Relaxed structures from a DFT study of P on S's site at the S core of the 30° Shockley partial in ZnS (F-43m)

They can include metastable forms and reference structures, such as a clean host or a free molecule. Learned potentials proposed many of the starting structures, and made any amorphous part.

The defect in the dipole's cell (PS287Zn288, charge +3), relaxed in r2SCAN:
576
Lattice="20.4859 -18.6917 0.9476 19.2474 18.6917 -1.1336 0 0 15.2456" pbc="T T T"
Zn 12.678 9.696 -0.474
Zn 25.911 9.779 -0.513
S 12.703 12.045 -0.467
S 25.943 12.108 -0.464
S 21.543 5.832 -0.369
Zn 17.093 6.569 -0.381
Zn 23.726 6.642 -0.422
S 17.099 8.907 -0.405
S 23.723 8.968 -0.435
Zn 19.302 9.7 -0.394
S 19.328 12.037 -0.37
Zn 14.924 12.801 -0.39
Zn 21.527 12.835 -0.391
Zn 21.598 3.506 -0.289
S 21.574 15.171 -0.322
Zn 17.192 15.931 -0.294
S 24.01 -0.399 -0.087
Zn 19.626 0.378 -0.107
Zn 26.143 0.442 -0.115
Zn 17.611 -2.784 0.104
Zn 24.207 -2.735 0.104
S 15.446 -3.6 0.21
S 28.756 -3.432 0.211
Zn 15.484 -5.928 0.271
Zn 28.743 -5.813 0.297
S 13.303 -6.738 0.394
S 11.078 -9.728 0.492
Zn 30.998 -2.772 0.54
Zn 8.906 -5.816 0.591
S 35.456 -3.547 0.631
Zn 11.306 -2.929 0.561
S 9.008 -3.46 0.69
Zn 4.519 -2.718 0.767
S 31.182 -0.399 0.819
S 37.787 -0.419 0.765
Zn 35.614 0.375 0.812
S 4.608 -0.375 0.877
Zn 2.419 0.413 0.926
Zn 8.57 0.587 0.933
S 35.752 2.703 0.995
Zn 4.809 3.54 1.087
Zn 31.465 3.589 1.123
P 12.037 -0.747 1.219
S 9.29 2.723 1.151
S 31.442 5.884 1.197
Zn 7.097 6.643 1.222
Zn 29.251 0.624 1.318
S 29.247 2.869 1.352
Zn 11.588 3.388 1.396
S 11.55 5.747 1.379
Zn 27.005 6.671 1.363
S 13.777 8.896 1.437
S 26.996 8.978 1.383
Zn 24.816 12.85 1.448
S 16.038 2.666 1.545
S 18.214 5.794 1.532
S 24.835 5.853 1.48
Zn 13.765 6.551 1.466
Zn 20.415 6.593 1.533
S 20.41 8.925 1.511
Zn 15.989 9.679 1.496
Zn 22.604 9.726 1.476
S 16.017 12.021 1.516
S 22.624 12.058 1.507
Zn 18.225 12.809 1.538
S 22.712 2.713 1.625
Zn 18.266 3.464 1.6
Zn 24.869 3.537 1.552
S 18.275 15.147 1.606
Zn 20.478 15.953 1.591
Zn 16.339 0.386 1.707
S 20.713 -0.411 1.819
S 27.313 -0.381 1.819
Zn 22.884 0.392 1.804
S 14.084 -0.726 1.947
S 23.088 -15.948 2.031
S 18.713 -3.531 2.023
S 25.359 -3.481 2.03
Zn 20.897 -2.742 1.984
Zn 18.709 -15.185 2.068
S 18.767 -12.855 2.142
S 25.374 -12.82 2.108
Zn 20.969 -12.058 2.104
S 20.992 -9.723 2.129
Zn 23.193 -8.94 2.12
S 23.192 -6.599 2.089
Zn 18.767 -5.867 2.109
Zn 25.394 -5.832 2.118
Zn 27.569 -2.744 2.079
Zn 14.415 -12.081 2.233
S 27.623 -9.707 2.175
Zn 16.599 -8.987 2.193
S 16.579 -6.661 2.191
S 29.857 -6.596 2.22
Zn 14.393 -3.052 2.199
S 14.401 -9.771 2.286
Zn 29.839 -8.957 2.265
Zn 9.953 -8.991 2.414
Zn 12.197 -6.16 2.353
Zn 32.085 -5.876 2.382
S 12.261 -3.886 2.409
S 32.122 -3.518 2.449
S 9.946 -6.677 2.478
Zn 34.364 -2.774 2.54
Zn 7.806 -2.774 2.587
S 5.606 -3.507 2.657
S 34.493 -0.428 2.708
Zn 32.36 0.422 2.748
Zn 38.88 0.385 2.682
S 1.329 -0.398 2.823
S 7.775 -0.406 2.804
Zn 5.594 0.431 2.826
Zn 34.699 3.507 2.914
S 32.482 2.731 3.014
S 5.92 2.751 2.997
S 11.094 -0.588 3.147
Zn 8.152 3.525 3.065
S 8.213 5.847 3.131
Zn 30.341 6.652 3.12
S 10.46 8.924 3.231
Zn 28.108 3.631 3.27
S 28.13 5.919 3.258
Zn 10.447 6.571 3.268
Zn 12.676 9.686 3.336
Zn 25.901 9.76 3.3
S 12.701 12.036 3.343
S 25.916 12.084 3.343
S 12.77 2.63 3.351
S 14.9 5.793 3.385
S 21.536 5.822 3.441
Zn 17.11 6.578 3.436
Zn 23.72 6.631 3.389
S 17.1 8.912 3.405
S 23.713 8.955 3.376
Zn 19.304 9.701 3.417
S 19.323 12.036 3.44
Zn 14.921 12.797 3.422
Zn 21.521 12.831 3.419
S 19.398 2.695 3.522
S 25.991 2.746 3.463
Zn 14.968 3.468 3.469
Zn 21.586 3.495 3.518
S 21.563 15.166 3.486
Zn 17.19 15.928 3.521
S 17.346 -0.43 3.675
S 24.008 -0.4 3.725
Zn 19.555 0.369 3.686
Zn 26.141 0.442 3.697
Zn 21.986 -15.164 3.938
S 22.014 -3.504 3.905
Zn 17.614 -2.76 3.922
Zn 24.207 -2.736 3.918
Zn 13.112 0.381 3.878
S 19.785 -15.974 3.968
S 22.064 -12.832 4.006
Zn 24.267 -12.041 4.012
S 24.306 -9.702 4.028
Zn 19.889 -8.957 4.04
S 19.875 -6.622 4.019
S 26.53 -6.576 4.034
Zn 22.07 -5.843 3.991
S 28.756 -3.433 4.022
S 15.481 -12.865 4.135
Zn 17.685 -12.076 4.059
S 17.692 -9.748 4.099
Zn 26.513 -8.928 4.072
Zn 15.487 -5.949 4.128
Zn 28.743 -5.814 4.107
S 15.476 -3.623 4.118
Zn 11.112 -2.851 4.123
Zn 13.306 -9.053 4.225
S 11.076 -9.733 4.308
S 13.309 -6.75 4.278
Zn 8.873 -5.849 4.397
S 35.455 -3.551 4.443
Zn 30.999 -2.772 4.352
S 8.898 -3.506 4.47
Zn 4.508 -2.725 4.58
S 31.182 -0.398 4.632
S 37.788 -0.422 4.585
Zn 35.614 0.371 4.627
S 4.556 -0.384 4.715
Zn 2.384 0.415 4.748
Zn 8.663 0.524 4.727
S 35.752 2.699 4.81
Zn 4.802 3.544 4.904
Zn 31.467 3.596 4.937
S 9.321 2.698 4.956
S 31.444 5.892 5.014
Zn 7.099 6.636 5.033
Zn 29.253 0.629 5.13
S 29.248 2.875 5.164
Zn 11.618 3.4 5.233
S 11.558 5.753 5.185
Zn 27.013 6.686 5.174
S 13.78 8.902 5.249
S 27.014 8.996 5.193
S 18.234 5.816 5.348
S 24.843 5.859 5.291
Zn 13.772 6.557 5.284
Zn 20.43 6.605 5.347
S 20.414 8.934 5.322
Zn 15.992 9.683 5.309
Zn 22.607 9.729 5.288
S 16.019 12.024 5.328
S 22.619 12.058 5.317
Zn 24.811 12.851 5.259
S 16.107 2.699 5.387
S 22.712 2.717 5.432
Zn 18.305 3.488 5.428
Zn 24.869 3.542 5.362
Zn 18.228 12.81 5.351
S 18.28 15.149 5.42
Zn 20.485 15.952 5.408
S 20.687 -0.402 5.609
S 27.315 -0.377 5.628
Zn 16.316 0.379 5.614
Zn 22.865 0.395 5.604
S 14.152 -0.439 5.731
S 23.08 -15.946 5.839
S 18.706 -3.514 5.844
S 25.361 -3.478 5.842
Zn 20.889 -2.731 5.8
Zn 18.709 -15.187 5.883
S 25.371 -12.817 5.915
Zn 20.97 -12.058 5.919
S 20.996 -9.724 5.942
Zn 23.196 -8.939 5.933
S 23.196 -6.598 5.901
Zn 18.769 -5.85 5.927
Zn 25.396 -5.828 5.928
Zn 14.288 -2.779 5.942
Zn 27.57 -2.74 5.889
S 18.77 -12.858 5.956
S 27.624 -9.712 5.981
Zn 16.604 -8.982 6.021
S 16.588 -6.659 6.037
S 29.858 -6.599 6.027
Zn 14.415 -12.069 6.059
S 14.405 -9.758 6.132
Zn 29.84 -8.961 6.07
Zn 12.171 -5.874 6.127
S 12.124 -3.554 6.096
Zn 9.972 -8.942 6.222
Zn 32.085 -5.877 6.192
S 9.967 -6.623 6.282
S 32.122 -3.519 6.259
Zn 34.364 -2.776 6.353
Zn 7.789 -2.727 6.4
S 5.595 -3.512 6.464
S 34.492 -0.429 6.522
Zn 38.885 0.382 6.504
S 7.772 -0.395 6.588
Zn 5.627 0.434 6.627
Zn 32.36 0.425 6.56
S 1.335 -0.399 6.659
Zn 34.702 3.506 6.728
S 32.484 2.735 6.826
S 5.923 2.758 6.796
Zn 8.167 3.5 6.872
S 8.216 5.839 6.932
Zn 30.348 6.686 6.931
S 10.46 8.932 7.038
Zn 28.111 3.647 7.081
S 28.139 5.937 7.069
Zn 10.444 6.578 7.073
Zn 12.677 9.692 7.147
Zn 25.905 9.76 7.109
S 12.767 2.683 7.178
S 14.91 5.81 7.2
Zn 17.117 6.589 7.248
Zn 23.73 6.637 7.202
S 17.107 8.923 7.218
S 23.718 8.96 7.188
Zn 19.31 9.709 7.23
S 12.703 12.042 7.155
S 25.908 12.079 7.153
Zn 14.924 12.8 7.234
Zn 21.53 12.838 7.232
S 19.426 2.711 7.346
S 25.996 2.755 7.272
Zn 14.97 3.478 7.275
Zn 21.607 3.508 7.336
S 21.549 5.833 7.255
S 19.331 12.044 7.253
S 21.581 15.173 7.302
Zn 17.196 15.929 7.335
S 10.921 -0.513 7.475
S 17.414 -0.405 7.535
S 24.005 -0.393 7.525
Zn 19.595 0.385 7.517
Zn 26.139 0.449 7.502
Zn 12.977 0.374 7.607
S 22.017 -3.499 7.713
Zn 17.573 -2.734 7.733
Zn 24.208 -2.729 7.729
S 19.788 -15.976 7.78
Zn 21.989 -15.166 7.753
S 22.067 -12.834 7.818
Zn 24.27 -12.041 7.824
S 24.31 -9.702 7.839
S 19.883 -6.619 7.829
S 26.533 -6.573 7.842
Zn 22.076 -5.838 7.803
S 28.757 -3.429 7.831
S 15.489 -12.866 7.948
Zn 17.692 -12.077 7.874
S 17.705 -9.751 7.915
Zn 19.898 -8.954 7.852
Zn 26.516 -8.925 7.877
Zn 15.454 -5.85 7.917
Zn 28.744 -5.809 7.913
S 15.39 -3.519 7.857
Zn 13.285 -8.927 8.02
Zn 11.03 -2.706 8.032
S 11.082 -9.694 8.12
S 13.253 -6.599 8.055
Zn 8.858 -5.848 8.2
Zn 30.999 -2.769 8.161
S 8.857 -3.531 8.279
S 35.459 -3.547 8.256
Zn 4.531 -2.718 8.394
S 31.179 -0.395 8.441
S 37.789 -0.423 8.403
Zn 35.616 0.371 8.44
S 4.616 -0.379 8.544
Zn 9.104 0.41 8.461
Zn 2.433 0.41 8.572
S 35.757 2.697 8.62
Zn 4.814 3.539 8.705
Zn 31.468 3.607 8.746
S 9.309 2.73 8.776
S 31.446 5.905 8.82
Zn 7.101 6.645 8.825
Zn 29.251 0.637 8.938
S 29.25 2.883 8.974
Zn 11.562 3.438 9.012
S 11.558 5.794 8.996
Zn 27.021 6.698 8.987
S 27.021 9.008 9.006
S 24.852 5.868 9.104
Zn 13.773 6.573 9.091
S 13.785 8.918 9.061
S 20.422 8.942 9.134
Zn 15.997 9.692 9.121
Zn 22.615 9.74 9.099
S 16.026 12.033 9.141
S 22.634 12.07 9.13
Zn 24.828 12.868 9.072
S 16.108 2.707 9.199
S 22.727 2.724 9.249
Zn 18.305 3.493 9.239
Zn 24.881 3.551 9.176
S 18.239 5.822 9.159
Zn 20.435 6.612 9.158
Zn 18.236 12.816 9.164
S 18.291 15.154 9.234
Zn 20.5 15.954 9.222
S 20.721 -0.4 9.43
S 27.314 -0.373 9.436
Zn 16.302 0.385 9.433
Zn 22.89 0.401 9.42
S 14.121 -0.409 9.51
S 23.09 -15.948 9.65
S 18.698 -3.512 9.635
Zn 20.884 -2.73 9.603
Zn 18.715 -15.19 9.696
S 25.375 -12.818 9.726
Zn 20.977 -12.06 9.732
Zn 23.203 -8.939 9.745
S 23.201 -6.598 9.712
Zn 18.765 -5.846 9.726
Zn 25.401 -5.827 9.74
S 25.363 -3.476 9.651
Zn 27.572 -2.738 9.7
S 18.778 -12.862 9.768
S 21.004 -9.726 9.753
S 27.624 -9.703 9.787
Zn 16.6 -8.955 9.813
S 16.574 -6.628 9.806
S 29.858 -6.586 9.836
Zn 14.272 -2.735 9.755
Zn 14.412 -12.041 9.852
S 14.398 -9.725 9.898
Zn 29.837 -8.944 9.87
Zn 9.977 -8.92 10.039
Zn 32.087 -5.871 10.002
Zn 12.145 -5.788 9.966
S 12.075 -3.447 9.995
S 9.963 -6.599 10.097
S 32.123 -3.513 10.07
Zn 34.365 -2.773 10.163
Zn 7.83 -2.706 10.213
S 5.629 -3.491 10.286
S 34.489 -0.427 10.333
Zn 38.899 0.383 10.315
S 7.982 -0.363 10.363
Zn 5.783 0.426 10.414
Zn 32.358 0.427 10.367
S 1.351 -0.398 10.468
Zn 34.701 3.511 10.53
S 32.484 2.737 10.632
S 5.934 2.758 10.604
Zn 8.149 3.543 10.64
S 8.21 5.876 10.737
Zn 30.348 6.685 10.741
S 10.457 8.972 10.844
Zn 28.114 3.648 10.893
S 28.139 5.938 10.883
Zn 10.429 6.63 10.857
Zn 25.911 9.775 10.921
S 12.726 2.678 10.963
S 14.903 5.809 11.009
Zn 23.733 6.645 11.012
S 17.109 8.924 11.029
S 23.724 8.969 11
Zn 12.681 9.705 10.957
Zn 19.313 9.712 11.04
S 12.706 12.053 10.966
S 25.924 12.098 10.97
Zn 14.927 12.805 11.045
Zn 21.539 12.844 11.044
S 25.999 2.756 11.087
Zn 14.938 3.475 11.062
Zn 21.611 3.513 11.146
S 21.551 5.838 11.067
Zn 17.113 6.588 11.055
S 19.339 12.048 11.066
S 21.601 15.179 11.118
Zn 17.196 15.932 11.143
S 19.431 2.713 11.156
S 17.434 -0.407 11.339
S 24.016 -0.394 11.343
Zn 19.609 0.388 11.321
Zn 26.147 0.45 11.317
Zn 13.04 0.367 11.384
S 22.015 -3.501 11.518
Zn 17.585 -2.737 11.53
Zn 24.208 -2.731 11.538
S 19.797 -15.976 11.594
Zn 22.001 -15.17 11.564
S 22.074 -12.836 11.632
Zn 24.278 -12.045 11.636
S 19.881 -6.621 11.628
Zn 22.075 -5.84 11.609
S 15.408 -3.527 11.64
S 28.757 -3.429 11.644
S 15.486 -12.86 11.739
Zn 17.69 -12.073 11.675
S 17.7 -9.746 11.705
S 24.314 -9.704 11.653
Zn 19.897 -8.955 11.657
Zn 26.521 -8.927 11.69
S 26.534 -6.575 11.656
Zn 15.466 -5.857 11.711
Zn 28.746 -5.811 11.728
Zn 13.293 -8.954 11.807
S 13.273 -6.633 11.824
S 11.083 -9.696 11.93
Zn 8.877 -5.826 12.02
Zn 30.999 -2.77 11.973
Zn 11.077 -2.704 12.008
S 8.892 -3.493 12.117
S 35.46 -3.543 12.066
Zn 4.556 -2.713 12.21
S 37.788 -0.419 12.207
Zn 35.615 0.375 12.247
S 4.67 -0.371 12.315
S 31.181 -0.396 12.251
Zn 9.017 0.481 12.286
Zn 2.47 0.407 12.366
S 35.755 2.703 12.427
S 11.121 -0.396 12.486
Zn 4.825 3.534 12.513
S 9.264 2.786 12.567
Zn 31.467 3.597 12.555
S 31.444 5.893 12.627
Zn 7.106 6.646 12.644
Zn 11.505 3.536 12.742
Zn 29.252 0.631 12.751
S 29.249 2.876 12.785
S 11.541 5.859 12.782
Zn 27.016 6.693 12.799
S 27.015 9.004 12.818
S 24.846 5.865 12.916
Zn 13.774 6.581 12.896
S 13.786 8.923 12.872
S 20.421 8.942 12.946
Zn 15.999 9.692 12.931
Zn 22.615 9.74 12.91
S 22.639 12.072 12.945
Zn 24.832 12.868 12.889
S 16.102 2.704 12.99
Zn 18.301 3.495 13.041
Zn 24.877 3.549 12.988
S 18.233 5.822 12.97
Zn 20.431 6.612 12.968
S 16.026 12.032 12.951
Zn 18.235 12.815 12.973
S 18.287 15.154 13.042
Zn 20.493 15.956 13.024
S 22.722 2.721 13.062
S 20.724 -0.405 13.242
Zn 16.358 0.395 13.237
Zn 22.892 0.398 13.233
S 27.315 -0.377 13.252
S 18.705 -3.525 13.437
Zn 20.889 -2.736 13.412
S 14.224 -0.435 13.351
S 23.102 -15.951 13.464
Zn 18.714 -15.186 13.503
S 25.382 -12.823 13.542
Zn 20.973 -12.059 13.539
S 23.196 -6.599 13.522
Zn 18.769 -5.858 13.531
S 25.361 -3.479 13.462
Zn 27.571 -2.742 13.512
S 18.772 -12.856 13.575
S 20.998 -9.724 13.562
S 27.626 -9.703 13.606
Zn 16.602 -8.978 13.614
Zn 23.199 -8.94 13.555
S 16.581 -6.653 13.597
Zn 25.397 -5.831 13.551
Zn 14.343 -2.758 13.565
Zn 14.415 -12.068 13.654
S 14.403 -9.756 13.689
Zn 29.841 -8.95 13.697
S 29.858 -6.59 13.654
Zn 12.193 -5.942 13.767
Zn 32.086 -5.871 13.816
S 12.207 -3.627 13.803
Zn 9.972 -8.938 13.853
S 9.971 -6.617 13.91
S 32.123 -3.514 13.882
Zn 34.365 -2.772 13.973
S 5.647 -3.487 14.113
Zn 7.854 -2.73 14.064
S 34.49 -0.426 14.141
Zn 38.898 0.385 14.115
S 7.937 -0.366 14.215
Zn 5.718 0.423 14.236
Zn 32.358 0.423 14.179
S 1.352 -0.396 14.254
Zn 34.7 3.507 14.343
Zn 12.331 0.473 14.41
S 32.483 2.732 14.444
S 5.933 2.753 14.432
Zn 8.148 3.551 14.462
S 8.213 5.87 14.568
Zn 30.342 6.656 14.55
S 12.632 2.742 14.672
Zn 28.109 3.634 14.704
S 28.131 5.922 14.692
Zn 10.444 6.592 14.704
S 10.46 8.943 14.671
Zn 14.905 3.431 14.836
S 14.881 5.775 14.815
S 25.994 2.748 14.898
S 19.414 2.7 14.964
S 17.453 -0.448 15.138
S 22.013 -3.505 15.33
S 19.793 -15.973 15.402
Zn 21.997 -15.168 15.37
S 22.069 -12.834 15.441
Zn 24.273 -12.044 15.444
S 19.873 -6.622 15.443
Zn 22.07 -5.844 15.422
Zn 17.686 -12.075 15.487
S 17.692 -9.747 15.52
S 24.309 -9.705 15.464
Zn 19.89 -8.957 15.468
Zn 26.516 -8.928 15.505
S 26.531 -6.576 15.469
S 15.482 -12.864 15.554
Zn 13.307 -9.045 15.617
